{"formula": "Ba3SnP3", "sg": "P21/c", "xc": "r2SCAN+rVV10", "compression modulus [GPa]": 42}